LaTaN2O (Fmmm) (+2% uniaxial strain along [010]) was studied in DFT-PBEsol, where its strain energy equals 4.803 meV atom⁻¹ and its σ_uniaxial (tensile > 0) equals 6.030 GPa.
dhcp Cu (+1.5% axial strain along [11-20] at fixed cross-section) was studied in EAM (force field), where its strain energy equals 1.731 meV atom⁻¹ and its σ_uniaxial (tensile > 0) equals 3.046 GPa.
Within PET-OMat-S (machine-learned potential), α-MnTe (P63/mmc, no. 194) (-3% isotropic strain within the (0001) plane) (remark: doubtful: it relaxed to a cell whose proportions differ from the given one's by over 8%) is found to have a strain energy of 5.703 meV atom⁻¹ and an average in-plane stress (σ_xx + σ_yy)/2 (tensile > 0) of -1.542 GPa.
Within TPSS, HfTeF2 (P4/mmm, no. 123) (+1% isotropic strain within the (001) plane) is found to have a strain energy of 2.291 meV atom⁻¹ and an average in-plane stress (σ_xx + σ_yy)/2 (tensile > 0) of 2.135 GPa.
Within PET-MAD-S 1.6+D3(BJ) (machine-learned potential), ordered WS1.75Se0.25 (P3m1, no. 156) (-0.5% isotropic strain within the (0001) plane) is found to have a strain energy of 0.928 meV atom⁻¹ and an average in-plane stress (σ_xx + σ_yy)/2 (tensile > 0) of -1.619 GPa.
Within DFT-PBEsol, MgGaAlO4 (Imma, no. 74) (-2.4% axial strain along [100] at fixed cross-section) is found to have a strain energy of 6.467 meV atom⁻¹ and a σ_uniaxial (tensile > 0) of -8.357 GPa.
Within PBE+D3(BJ), GaB3N2P2 (Imm2) (+0.8% biaxial strain in the (010) plane) is found to have a strain energy of 1.672 meV atom⁻¹ and an average in-plane stress (σ_xx + σ_yy)/2 (tensile > 0) of 2.326 GPa.
Within DFT-r2SCAN, Cs2AlGaS4 (C2, no. 5) (+2.4% (001) biaxial strain, out-of-plane dimension fixed) is found to have a strain energy of 2.948 meV atom⁻¹ and an average in-plane stress (σ_xx + σ_yy)/2 (tensile > 0) of 0.687 GPa.
SbVSe2Te2 (P2/m, no. 10) (+1% isotropic strain within the (100) plane) was studied in DFT-PBEsol (remark: doubtful), where its strain energy equals 1.566 meV atom⁻¹.
perovskite TlMnF3 (+0.75% axial strain in the [001] direction) was studied in PET-OMat-S (machine-learned potential), where its strain energy equals 0.214 meV atom⁻¹ and its σ_uniaxial (tensile > 0) equals 0.562 GPa.
Within PET-OMAD-S (machine-learned potential), NbBSi2 (R3m, no. 160) (+3% (0001) biaxial strain, out-of-plane dimension fixed) is found to have a strain energy of 21.58 meV atom⁻¹ and an average in-plane stress (σ_xx + σ_yy)/2 (tensile > 0) of 8.089 GPa.
MoSiC2 (P3m1) (+1% biaxial strain in the (10-10) plane) was studied in PET-MAD-S 1.6 (machine-learned potential), where its strain energy equals 2.806 meV atom⁻¹ and its average in-plane stress (σ_xx + σ_yy)/2 (tensile > 0) equals 4.011 GPa.
Within rigid-ion Morse (force field), Ni4TiGeO8 (F-43m) (+1.5% biaxial strain in the (111) plane) is found to have a strain energy of 5.047 meV atom⁻¹ and an average in-plane stress (σ_xx + σ_yy)/2 (tensile > 0) of 5.072 GPa.
Pt2GeSi (Pmn21) (+2% biaxial strain in the (010) plane) was studied in PW91 (remark: doubtful: it includes the strain energy of another functional's geometry), where its strain energy equals -2.419 meV atom⁻¹.
Zr3Ga2 (P4/mbm, no. 127) (-1.5% isotropic strain within the (001) plane) was studied in PET-OMAD-S (machine-learned potential), where its strain energy equals 4.153 meV atom⁻¹ and its average in-plane stress (σ_xx + σ_yy)/2 (tensile > 0) equals -2.246 GPa.
Within SevenNet-l3i5 (machine-learned potential), Na4H3F (P4/mmm, no. 123) (+1.5% [110]/[001] shear strain) is found to have a strain energy of 0.183 meV atom⁻¹ and a shear component of the stress tensor of 0.282 GPa.
Ag2CuSn (Pm, no. 6) (+2.4% (001) biaxial strain, out-of-plane dimension fixed) was studied in DFT-r2SCAN (remark: doubtful), where its strain energy equals 12.15 meV atom⁻¹.
Within PET-OMAD-S (machine-learned potential), Mg2Zn2STe3 (Pm, no. 6) (+1.6% (001) biaxial strain, out-of-plane dimension fixed) is found to have a strain energy of 4.197 meV atom⁻¹ and an average in-plane stress (σ_xx + σ_yy)/2 (tensile > 0) of 1.445 GPa.
Within GFN1-xTB (tight binding), Ga4Al4P7As (P3m1) (+1% uniaxial strain along [0001]) is found to have a strain energy of 0.885 meV atom⁻¹ and a σ_uniaxial (tensile > 0) of 1.276 GPa.
ZnSiO3 (C2/m, no. 12) (-0.8% isotropic strain within the (010) plane) was studied in vdW-DF2, where its strain energy equals 1.849 meV atom⁻¹ and its average in-plane stress (σ_xx + σ_yy)/2 (tensile > 0) equals -2.916 GPa.
ScInAl4N6 (Cm, no. 8) (+1.5% isotropic strain within the (010) plane) was studied in PET-MAD-S 1.6 (machine-learned potential), where its strain energy equals 5.285 meV atom⁻¹ and its average in-plane stress (σ_xx + σ_yy)/2 (tensile > 0) equals 4.842 GPa.
Mg2ZnO3 (Immm, no. 71) (-2.4% (010) biaxial strain, out-of-plane dimension fixed) was studied in DFT-PBEsol, where its strain energy equals 15.30 meV atom⁻¹ and its average in-plane stress (σ_xx + σ_yy)/2 (tensile > 0) equals -11.15 GPa.
Ti4TaGa4Al (C2/m, no. 12) (+2% axial strain along [001] at fixed cross-section) was studied in SevenNet-l3i5 (machine-learned potential), where its strain energy equals 2.833 meV atom⁻¹ and its σ_uniaxial (tensile > 0) equals 2.714 GPa.
CuSnO2 (P4mm, no. 99) (+1.5% axial strain in the [100] direction) was studied in DFT (LDA) (remark: doubtful), where its strain energy equals 1.496 meV atom⁻¹.